r2SCAN predicts that a Ga atom (bonded to 4 O; 3.52 Å from the defect) at an O vacancy holding one H (charge -1; as H on metal; the missing O was bonded to 1 In, 1 Ga and 1 Zn; nearest metals Ga at 1.8 Å, Zn at 1.9 Å, In at 2.6 Å, Ga at 2.8 Å and Ga at 3.4 Å) in a-InGaZnO₄ at a low density of 5.53 g/cm³ (remark: not checked against measurements; a learned potential made the glass; metals trap two of the electrons, and in HSE06 such forms are almost never as stable as charge +1; without the cell's charged background, about 0.2 eV higher per unit of positive charge; with the core hole its sign may differ) has an initial-state Ga 1s binding-energy shift (relative to its element's mean in the defect-free film) of 0.40 eV and an initial-state Ga 1s binding-energy shift (relative to the same atom without the defect) of 0.06 eV.